{"formula": "O₂PrSV", "sg": "P4/mmm", "xc": "GGA-PBE", "net magnetic moment [μB/atom]": 0.74}
{"formula": "BiO₆RuSc₂", "sg": "R3", "case": "+1.5% biaxial strain in (0001), no Poisson relaxation", "xc": "GGA-PBEsol", "remark": "doubtful: the smearing may have much effect on the result", "net magnetic moment [μB/atom]": 0.10}
{"formula": "CoGaO₃", "sg": "Pm3̄m", "case": "at the lattice parameters of InCoO₃", "xc": "LDA", "remark": "doubtful", "net magnetic moment [μB/atom]": 0.34}
{"formula": "Cl₆EuLu", "sg": "P6̄", "xc": "TPSS", "net magnetic moment [μB/atom]": 0.75}
{"formula": "CaFe2Ge2O8", "sg": "P-3", "xc": "r²SCAN", "net magnetic moment [μB/atom]": 0.00}
{"formula": "CoMn₂NiSb₂", "sg": "R3m", "case": "at a pressure of 6 GPa", "xc": "GGA-PBEsol", "net magnetic moment [μB/atom]": 1.17}
{"formula": "Bi₂Co₃In₂", "sg": "C2/m", "xc": "r²SCAN", "net magnetic moment [μB/atom]": 0.52}
{"formula": "L12 GeNi₃", "case": "at the lattice parameters of Ni₃Mn", "xc": "LDA", "net magnetic moment [μB/atom]": 0.00}